Formula & Space group & System & Functional & Remark & Result \\
\hline
gas-phase protolysis Co(EtCp)2 + HCl → Co(EtCp)Cl + EtCpH & - & EtCpH: 1-ethylcyclopentadiene & ωB97X-D3(BJ) & - & entropy of activation ΔS‡ at 298 K and 1 bar for the quartet path, measured from the separated reactants -125.1 J/(mol K); zero-point energy contribution to the activation enthalpy on the quartet path relative to isolated reactants 0.9 kJ mol⁻¹ \\
c-silicon & - & substitutional Au impurity paired with a substitutional In impurity, charge 0, spin 1, about C3v symmetry, nucleus: In with 3 Si at 2.54 Å and 1 Au at 2.75 Å, part of the defect, 2.75 Å from the atom with the most spin & DFT-HSE06 & the ground state is unsure; the isotropic part lacks core polarization & smallest-magnitude principal component of the indium-115 hyperfine interaction -55.7 MHz; A(¹¹⁵In) principal value (second largest in magnitude) -55.7 MHz; principal ¹¹⁵In hyperfine coupling constant of largest magnitude -68.2 MHz \\
zinc-blende gallium(III) phosphide & F-43m & Ga-site Mg paired with P-site O, -1 charge state, S = 1/2, symmetry close to Cs & PBEsol on HSE06 geometries & - & total spin-up minus spin-down population of the Ga atoms 0.54 electrons; total spin-up minus spin-down population of the Mg atoms 0.04 electrons; total spin-up minus spin-down population of the O atoms 0.09 electrons; total spin-up minus spin-down population of the P atoms 0.33 electrons \\
zircon (ZrSiO4) & - & Si-site Sr, each chemical potential set to the energy per atom of the pure element & rev-vdW-DF2 with HSE06 band edges & not converged with the cell's size; not checked against measurements & formation energy with the Fermi level at midgap 6.44 eV; most stable charge state with the Fermi level at midgap -2 e \\
α-cristobalite SiO2(101) with 4.9 single silanols per nm² & - & reaction O-AlMe(OiPr)* + NH2 → O-AlMe(OCMe2)* + NH3 (hydrogen abstraction by a radical; following O-H* + AlMe2(OiPr) → O-AlMe(OiPr)* + CH4; the grafted Al is bonded to one O and one OH of the surface), 1.63 nm² cell & rev-vdW-DF2//r2SCAN+rVV10 & not checked against measurements; depends by tenths of an eV on whether the radical is hydrogen-bonded; depends on whether the radical takes a hydrogen bond; the saddle may be that of another motion & transition-state energy above the adsorbed reactants 0.09 eV; transition-state energy relative to the separated reactants -0.68 eV \\
wurtzite-type AlN with indium substituted on 4.17% and lutetium on 4.17% of the cation sites & - & zero stress, one Al44In2Lu2N48 SQS supercell, coherent switching path through the planar layered-hexagonal structure & DFT (LDA) & the same calculation in r2SCAN+rVV10 missed its lab check; real films switch at far lower fields & theoretical intrinsic coercivity from the steepest slope of the polarization-reversal path, forward 27.1 MV/cm; intrinsic coercive field from max. dE/dP along the path, backward switching 27.1 MV/cm \\
pre-reaction complex of Co(acac)2 with HN(CH3)2 in the gas-phase protolysis giving Co(N(CH3)2)(acac) and Hacac & - & quartet; Hacac: acetylacetone (enol), acac: acetylacetonate & PBE0-D3(BJ)//ωB97X-D3(BJ) & not checked against measurements & ΔH_298 with respect to the isolated reactants -50.3 kJ mol⁻¹ \\
a-InGaZnO (In:Ga:Zn = 2:1:1) & - & O atom (bonded to 3 In and 1 Zn; 2.68 Å from the defect) at an O vacancy (charge 0; the missing O was bonded to 3 In and 1 Zn; nearest metals Zn at 1.5 Å, In at 2.1 Å, In at 2.1 Å, In at 2.6 Å and In at 3.5 Å) & DFT-r2SCAN & such values missed their lab check; a learned potential made the glass; it may ionize in a larger cell & ¹⁷O C_Q 1.65 MHz; EFG asymmetry parameter η 0.39 \\
gallium(III) arsenide (GaAs) & F-43m & Fe on Ga's site at the As core of the perfect 60° dislocation, Burgers vector 1/2⟨110⟩, line along ⟨110⟩, glide plane (111), core structure: glide set, with a 5/7 ring and a single period, one defect per 16.0 Å of line & DFT-r2SCAN & not checked against measurements; includes the potential of a charged line, which depends on the cell & ε(+1/0) − E_VBM,bulk at the core 0.42 eV; ε(0/-1) − E_VBM,bulk at the core 0.48 eV \\
3C-silicon carbide & F-43m & Si-site Mg, 3C polytype, charge -1, spin 1/2, about C3v symmetry, nucleus: C with 4 Si at 1.88 to 1.89 Å, 2.89 Å from the atom with the most spin, mean of 3 alike & r2SCAN on HSE06 geometries & in a test radical the isotropic part was over 25% off the all-electron value & isotropic ¹³C hyperfine coupling constant 16.3 MHz; axial component b of the carbon-13 hyperfine tensor (A∥ = a + 2b) 5.91 MHz \\
short-circuited Ag/o-HfO2/Ag heterostructure (polar Pca2_1 phase, all layers (111)-oriented) & - & film 6 cation planes thick, fcc Ag electrodes strained to fit it, ideal sharp interfaces, uniformly polarized single domain, P referenced to the cubic fluorite structure, first plane at the interface the polarization points away from & r2SCAN+rVV10 & not checked against measurements; the electrode is strained by up to 7.0%; an electrode reconstructed & out-of-plane polar off-centering of cations relative to anions in cation plane 1 0.14 Å; out-of-plane polar off-centering of cations relative to anions in cation plane 2 0.14 Å; out-of-plane polar off-centering of cations relative to anions in cation plane 3 0.15 Å; out-of-plane polar off-centering of cations relative to anions in cation plane 4 0.15 Å; out-of-plane polar off-centering of cations relative to anions in cation plane 5 0.14 Å; out-of-plane polar off-centering of cations relative to anions in cation plane 6 0.16 Å \\
clean CaO(100) slab & - & reaction Ca* + 2 HCl(g) + pyridine(g) → Ca vacancy holding 2 H + CaCl2(py)(g) (py = pyridine) at a top Ca atom (originally bonded to 5 O), 1.37 nm² surface cell & rev-vdW-DF2//r2SCAN+rVV10 & not checked against measurements & net reaction energy per atom removed -0.99 eV \\
bare Ga2O3(010) in its β phase & - & ordered monolayer of the amine C18H39N (R-NH2 → RNH2*, R = octadecyl), 3-molecule cell, 4.37 molecules/nm² & BEEF-vdW on rev-vdW-DF2 geometries & this kind of calculation missed its lab check; such changes were mostly too negative; includes a rearrangement of the surface & coating-induced vacuum level shift without band bending -2.46 eV \\
a-InGaZnO (In:Ga:Zn = 2:3:1) & - & O atom (bonded to 1 In and 2 Ga; 2.99 Å from the defect) at interstitial H (charge -1; as H on metal; nearest metals In at 1.9 Å, In at 1.9 Å, In at 2.8 Å, Ga at 3.0 Å and Ga at 3.1 Å) & HSE06 on r2SCAN geometries & such values missed their lab check; a learned potential made the glass; usually not the lowest form at this charge; includes a lasting rearrangement of the glass & ¹⁷O C_Q 4.99 MHz \\
Ge(111), with one H on each top Ge atom & - & ordered monolayer of the alkene C8H8 (Ge-H* + R-CH=CH2 → Ge-CH2CH2R*, R = phenyl), 3.61 molecules per nm², 2 per cell & optB88-vdW on rev-vdW-DF2 geometries & not checked against measurements & average reaction energy per adsorbate (uncoated surface and gas as reference, negative = favourable) -1.68 eV \\
amorphous Ga-Zn-O with Ga:Zn = 1:5 & - & Zn atom (bonded to 4 O; 3.25 Å from the defect) at an O vacancy holding one H (charge -1; as H on metal; the missing O was bonded to 4 Zn; nearest metals Zn at 1.9 Å, Zn at 2.0 Å, Zn at 2.1 Å, Zn at 2.2 Å and Zn at 3.4 Å) & LAK on r2SCAN geometries & such values missed their lab check; a learned potential made the glass; it may ionize in a larger cell; metals trap two of the electrons, and in HSE06 such forms are almost never as stable as charge +1 & C_Q(⁶⁷Zn) 16.6 MHz \\